compound; space group; case; method; result
Al4GeSb2Se; I-42m; on the lattice of Ga4GeSb2Se; PET-MAD-S 1.6 (machine-learned potential); "shear modulus (Hill average) 30.80 GPa; Young's modulus (Hill average) 78.12 GPa; elastic constant C11 82.22 GPa; elastic constant C12 43.17 GPa; elastic constant C13 41.74 GPa; elastic constant C33 87.44 GPa"
Mg₈S₃Se₄Te; P4/mmm, tetragonal; -; PET-OMat-S (machine-learned potential); "shear modulus (Hill average) 40.90 GPa; Young's modulus (Hill average) 99.94 GPa; elastic constant C11 116.1 GPa; elastic constant C12 30.49 GPa; elastic constant C13 32.74 GPa; elastic constant C33 114.5 GPa"
Y3Pt2In3; P-62m; -; SevenNet-0 (machine-learned potential); "shear modulus (Hill average) 19.40 GPa; Young's modulus (Hill average) 53.68 GPa; elastic constant C11 107.5 GPa; elastic constant C12 75.33 GPa; elastic constant C13 61.25 GPa; elastic constant C33 89.80 GPa"
YCu₃Al₂; Cmmm, orthorhombic; -; PET-OMat-S (machine-learned potential); "shear modulus (Hill average) 56.33 GPa; Young's modulus (Hill average) 142.0 GPa; Poisson's ratio (Hill average) 0.260; longitudinal speed of sound in a polycrystal 5.477 km/s; transverse speed of sound in a polycrystal 3.118 km/s; elastic Debye temperature 410.1 K"